Simulation summary

Within r²SCAN, CuMoO$_4$ [P$\bar{1}$] is found to have a root-mean-square displacement of copper atoms along a at 298 K of 0.100 angstrom, an rms displacement of Cu along the b axis at 298 K of 0.080 angstrom, a 298 K rms displacement ⟨u_c²⟩^(1/2) of copper atoms of 0.079 angstrom, a root-mean-square displacement of molybdenum atoms along a at 298 K of 0.083 angstrom, an rms displacement of Mo along the b axis at 298 K of 0.074 angstrom and a 298 K rms displacement ⟨u_c²⟩^(1/2) of molybdenum atoms of 0.071 angstrom.
Within r²SCAN, Lu$_2$Zr$_2$O$_7$ [C2/m] is found to have a Lu-projected mean phonon frequency of 134 cm^-1, a Zr-projected mean phonon frequency of 251 cm^-1 and an O-projected mean phonon frequency of 410 cm^-1.
Within r²SCAN, Hg$_2$SnSiP$_4$ [I$\bar{4}$] (remark: signs depend on the cell's orientation) is found to have a piezoelectric polarisation per unit strain, e$_{14}$ of 0.25 C/m², a piezoelectric polarisation per unit strain, e$_{15}$ of -0.07 C/m², a piezoelectric polarisation per unit strain, e$_{31}$ of -0.03 C/m² and a piezoelectric polarisation per unit strain, e$_{36}$ of -0.20 C/m².
Within r²SCAN, β-HfMo2O8 [C2/c] (at 600 K) is found to have a frequency ω at which the normalized cumulative κ$_L$ reaches 50% of 66 cm^-1 and a frequency ω at which the normalized cumulative κ$_L$ reaches 90% of 672 cm^-1.